According to rev-vdW-DF2//r²SCAN+rVV10, initially unpassivated, dimerized silicon (100) in the buckled p(2×2) structure, after adsorbing 10.2 iodine atoms per nm² (periodic surface cell, 1.18 nm² in area) (remark: a rebuilt layer, which a real surface needn't reach; r2SCAN+rVV10 missed its lab check on level shifts) has a ΔE_vac vs. the unmodified surface (referenced to the potential deep in the slab) of 0.25 eV. According to rev-vdW-DF2//r²SCAN+rVV10, the (0001) surface of GaN, three quarters of its topmost gallium atoms capped by OH and the remainder by H₂O, following adsorption of 1.0 HF per square nanometer (periodic surface cell, 1.05 nm² in area) (remark: a rebuilt layer, which a real surface needn't reach; the polar slab has an unscreened field; the starting surface has a lower form) has a ΔE_vac vs. the unmodified surface (referenced to the potential deep in the slab) of 0.50 eV. At the rev-vdW-DF2//r²SCAN+rVV10 level, 4H-SiC(0001), with one H on each top Si atom, after replacing 6.1 H per nm² by Cl (0.98 nm² cell) (remark: on the hexagonally stacked one of this polytype's two terraces; r2SCAN+rVV10 missed its lab check on level shifts) shows a ΔE_vac vs. the unmodified surface (referenced to the potential deep in the slab) of 0.60 eV. At the r²SCAN+rVV10 level, AlN(0001) with three F for every four top Al atoms, after adsorption of 4.0 HF per nm² (periodic surface cell, 1.00 nm² in area) (remark: a rebuilt layer, which a real surface needn't reach; the polar slab has an unscreened field) shows a ΔE_vac vs. the unmodified surface (referenced to the potential deep in the slab) of 0.55 eV. At the HSE06//r²SCAN+rVV10 level, pristine rutile SnO₂(110) after substitution of 2 Br for each of 4.7 O/nm² (periodic surface cell, 1.29 nm² in area) (remark: sensitive to the slab's thickness) shows a ΔE_vac vs. the unmodified surface (referenced to the potential deep in the slab) of -0.77 eV. According to rev-vdW-DF2//r²SCAN+rVV10, one-OH-one-H-per-dimer Ge(100)-(2×1) with all OH on the same side of the row, after 1.6 nm⁻² of the OH is displaced by Cl (periodic surface cell, 1.28 nm² in area) (remark: r2SCAN+rVV10 missed its lab check on level shifts) has a ΔE_vac vs. the unmodified surface (referenced to the potential deep in the slab) of 0.56 eV.